Computed values

Crystal	Symmetry	System	Method	Remark	Ge 2p XPS chemical shift relative to the defect-free host [eV]
diamond-cubic Ge	Fd-3m	Si on Ge's site next to interstitial O, at the measured lattice, charge 0, atom: Ge with 1 O at 1.79 Å and 3 Ge at 2.42 Å, 1.8 Å from the defect	PBEsol ΔSCF on r2SCAN geometries	such values missed their lab check; one k-point can split like atoms by about 0.3 eV; it made Ge-O's shifts about four times too small	0.32